Calculated properties

| Formula | Space group | Theory | Remark | Mean distance from the K site to its 12 nearest neighbours [Å] |
|---|---|---|---|---|
| rhombohedral potassium hexafluoroosmate(V) (KOsF$_{6}$) | No. 166 | HSE06 | doubtful: two programs disagree under PBEsol | 3.012 |